Calculated properties

B hopping along O-Si⁴⁺-O at a thick rough Si(001)/SiO2 interface, model C (around 25: Si-O-Si 136° and 142°) at +1.5% strain with charge +1 | PET-MAD (a learned potential) | energy change in the hop -0.871 eV | migration barrier 2.06 eV
silicon diffusion via Si⁰-Si²⁺-O at the model A SiO2/Si(001) interface (entry 47, Si-Si bond length 2.36 Å, Si-O-Si bond angle 147°) | PET-MAD (a learned potential) | energy change in the hop -1.12 eV | migration barrier 0.126 eV
O jump through the O-Si(IV)-O unit at site 75 (Si-O-Si bond angles 133° and 170°) in model G of amorphous SiO2 subjected to a strain of +1.5% | HSE06 | energy change in the hop -0.600 eV | migration barrier 1.72 eV